First-principles data

## Ca2CuPt3 in R-3m, Cu-site Co, substitution level 1/4
r2SCAN meta-GGA results
a: 5.481 Å
unit cell dimension c: 12.46 Å
doped-site bond distance d_avg, averaged over the 6 nearest neighbours: 2.594 Å
ΔV/V (per-atom volumes): -0.017 %

## Au3Si2Sr in P-1, Si-site Al (6-fold site), substitution level 1/8
r2SCAN meta-GGA results
a: 4.347 Å
b: 7.654 Å
unit cell dimension c: 8.250 Å
doped-site bond distance d_avg, averaged over the 6 nearest neighbours: 2.656 Å
ΔV/V (per-atom volumes): 0.553 %

## Ti2Rh5Si in Pbam, Ta substituting for Ti, 12.5% Ta
r2SCAN meta-GGA results
a: 5.366 Å
b: 10.46 Å
unit cell dimension c: 3.923 Å
doped-site bond distance d_avg, averaged over the 12 nearest neighbours: 2.725 Å
ΔV/V (per-atom volumes): 0.639 %

## Cu2NiO4Sn in P2/m, Cu-site Mg (site 1 of 2), substitution level 1/8
r2SCAN meta-GGA results
a: 5.350 Å
b: 3.165 Å
unit cell dimension c: 6.071 Å
doped-site bond distance d_avg, averaged over the 2 nearest neighbours: 1.901 Å
ΔV/V (per-atom volumes): 1.441 %

## delta-titanium nitride, Ti-site Lu, substitution level 1/16
DFT (PBEsol) results
a: 4.236 Å
doped-site bond distance d_avg, averaged over the 6 nearest neighbours: 2.192 Å
ΔV/V (per-atom volumes): 2.283 %

## Al3Au2Y in P6/mmm
r2SCAN meta-GGA results
a: 5.492 Å
unit cell dimension c: 4.260 Å

## ordered In0.875Ga0.125As0.125Sb0.875 in Cm
r2SCAN meta-GGA results
a: 7.898 Å
b: 4.562 Å
unit cell dimension c: 29.95 Å

## CsRbTe3 in Cmc21
HSE06 hybrid DFT results
a: 8.730 Å
b: 11.94 Å
unit cell dimension c: 8.632 Å
mass per unit volume: 4.440 g/cm^3
avg. NN distance rNN: 3.183 Å
minimum interatomic distance: 2.769 Å

## thortveitite (scandium disilicate), Sc-site Pb, 16.7% Pb-doped
r2SCAN meta-GGA results
a: 6.617 Å
b: 8.596 Å
unit cell dimension c: 4.694 Å
doped-site bond distance d_avg, averaged over the 6 nearest neighbours: 2.376 Å
ΔV/V (per-atom volumes): 2.465 %

## AlPt3 in Pm-3m, Pt-site Si, 4.17% Si-doped
r2SCAN meta-GGA results
a: 3.885 Å
doped-site bond distance d_avg, averaged over the 12 nearest neighbours: 2.713 Å
ΔV/V (per-atom volumes): -0.503 %

## AgAl2LiS4 in I-4, S-site As, substitution level 1/16
HSE06 hybrid DFT results
a: 5.680 Å
unit cell dimension c: 10.34 Å
doped-site bond distance d_avg, averaged over the 4 nearest neighbours: 2.506 Å
ΔV/V (per-atom volumes): 1.210 %

## IrO4Sc in P21/c
r2SCAN meta-GGA results
a: 7.388 Å
b: 5.118 Å
unit cell dimension c: 7.171 Å

## Rh2O3(II)-type alumina
r2SCAN meta-GGA results
a: 7.011 Å
b: 4.796 Å
unit cell dimension c: 4.935 Å
mass per unit volume: 4.081 g/cm^3
avg. NN distance rNN: 1.857 Å
average distance from Al to its 6 nearest neighbors: 1.924 Å
measured: Al2O3 (hexagonal, R-3c): density = 3.99 g/cm³ (298 K)

## AlN2RuTi4 in P-6m2, Ru-site Sn, substitution level 1/4
r2SCAN meta-GGA results
a: 2.972 Å
unit cell dimension c: 13.45 Å
doped-site bond distance d_avg, averaged over the 12 nearest neighbours: 2.882 Å
ΔV/V (per-atom volumes): 2.068 %

## AuKMgSe2 in P2/c
r2SCAN meta-GGA results
a: 7.334 Å
b: 5.656 Å
unit cell dimension c: 6.937 Å

## C5Ta3V2 in C2/m, C-site B (next to 3 Ta and 3 V), substitution level 1/15
r2SCAN meta-GGA results
a: 10.25 Å
b: 3.087 Å
unit cell dimension c: 7.570 Å
doped-site bond distance d_avg, averaged over the 6 nearest neighbours: 2.191 Å
ΔV/V (per-atom volumes): 0.361 %

## Na10Sn12Sr in I-43m, Sn-site In, substitution level 1/24
r2SCAN meta-GGA results
a: 11.27 Å
doped-site bond distance d_avg, averaged over the 9 nearest neighbours: 3.274 Å
ΔV/V (per-atom volumes): 0.079 %

## ordered Ba0.5Ca0.5IrN in P-4m2
r2SCAN meta-GGA results
a: 3.751 Å
unit cell dimension c: 7.896 Å

## VPd5As in P4/mmm
r2SCAN meta-GGA results
a: 3.949 Å
unit cell dimension c: 6.958 Å

## CsMgRbSn in Amm2, Sn-site As (site 1 of 2), substitution level 1/8
r2SCAN meta-GGA results
a: 6.685 Å
b: 11.77 Å
unit cell dimension c: 9.144 Å
doped-site bond distance d_avg, averaged over the 2 nearest neighbours: 2.594 Å
ΔV/V (per-atom volumes): -1.969 %

## HgPo (mercury polonide) in P3121
DFT (PBEsol) results
a: 4.612 Å
unit cell dimension c: 10.39 Å
mass per unit volume: 10.66 g/cm^3
avg. NN distance rNN: 2.832 Å
minimum interatomic distance: 2.832 Å
measured: HgPo (halite type, Fm-3m): density = 11.1 g/cm³

## MgS5SeZn5 in R3m
r2SCAN meta-GGA results
a: 3.873 Å
unit cell dimension c: 57.07 Å

## Ag6O8SSi in I41/amd, Ag-site Mn (4-fold site), substitution level 1/12
r2SCAN meta-GGA results
a: 6.906 Å
unit cell dimension c: 18.52 Å
doped-site bond distance d_avg, averaged over the 4 nearest neighbours: 2.163 Å
ΔV/V (per-atom volumes): 1.781 %

## AgPt3Sb4Sr2 in C222, Sr-site Ba, substitution level 1/6
r2SCAN meta-GGA results
a: 6.660 Å
b: 6.658 Å
unit cell dimension c: 10.85 Å
doped-site bond distance d_avg, averaged over the 16 nearest neighbours: 3.609 Å
ΔV/V (per-atom volumes): 0.727 %